First-principles data

Zn migration by the vacancy mechanism in RuSi (Pm-3m) (on Si's site, paired with a vacancy of Si) was studied in PBEsol on r2SCAN geometries (remark: not checked against measurements; activation energies built on it missed their lab check), where its migration barrier in all three dimensions equals 1.97 eV and its peak energy of the highest impurity–vacancy exchange step, measured from the most strongly bound impurity–vacancy pair equals 1.97 eV.